DFT results

[RPBE ΔSCF on r2SCAN+rVV10 geometries] bare RuAl(110), surface Ru atom (bonded to 6 Al and 4 Ru, and to O and Si of the adsorbate; 0.2 Å above the adsorbate-free surface's top heavy atom) beside reacted Si(OEt)4 (split into C6H15O3Si (on Al and Ru) and C2H5O (on Al and Ru)), coverage 1.00 per nm² (remark: its lab check passed, but had no case like this; other products may be lower): core-level Ru 3d5/2 binding-energy shift (relative to the substrate's own line) = 0.31 eV